| Crystal | System | Method | Remark | Energy of the switched state relative to the initial state, with the dopant sites unchanged [meV per formula unit] | Switched charge density along c divided by two (P$_s$) [μC cm⁻²] |
|---|---|---|---|---|---|
| polar orthorhombic (Pca21) HfO2 with Sr on 6.25% of the cation sites and compensating vacancies on 3.12% of the O sites | (001) film at -2% biaxial strain, one quasi-random Hf30Sr2O62 cell, uniform polarization reversal with oxygen crossing the cation planes, through Pbcm | DFT (LDA) | not checked against measurements | -0.1 | 62.5 |